Calculated properties

Compound & Symmetry & Theory & Cell volume per atom [A^3/atom] \\
\hline
TaMo$_{2}$Si$_{3}$ & Amm2 & HSE06 & 14.5 \\